First-principles data

RuCl₄* → RuCl₃* + Cl* on Ru(0001) by rev-vdW-DF2 (remark: this method missed its lab check; it probably has a faster way to split; further bonds break past the saddle) -> reaction barrier measured from the adsorbed reactant 0.25 eV, ETS − E(gas-phase reactant) -5.91 eV
POF₃* → PF₂O* + F* on Mo(110) by optB88-vdW//rev-vdW-DF2 (remark: the same calculation in rev-vdW-DF2 missed its lab check; the top lies below the separated reactants or products) -> reaction barrier measured from the adsorbed reactant -0.02 eV, ETS − E(gas-phase reactant) -1.80 eV